Calculated properties

According to B3LYP-D4/C-PCM, the second intermediate in the aqueous cleavage of the Si-O bond of SiF3-OSi(OH)3 (a cluster model of SiO2) by water (3 further explicit waters, in pure water, associative path; at this point: adduct) has an internuclear distance of the scissile Si–O bond to the leaving group of 1.651 Å.